Simulation summary

With PET-OMat-S (machine-learned potential), we obtain for the Fe-Co-Pd compound Fe<sub>3</sub>CoPd<sub>8</sub> (space group P2/m, #10) a compression modulus of 145 GPa.

Calculations on ZnBe<sub>3</sub>S<sub>3</sub>Se (space group R3m, #160) with PET-OMat-S (machine-learned potential) yield a compression modulus of 79 GPa.

With PET-MAD-S 1.6 (machine-learned potential), we obtain for mercury magnesium zinc selenide (Hg<sub>2</sub>MgZn<sub>3</sub>Se<sub>6</sub>) (space group Cc, #9) a compression modulus of 53 GPa.

Calculations on SrCdO2 (space group R-3m) with DFT-LDA yield a compression modulus of 128 GPa.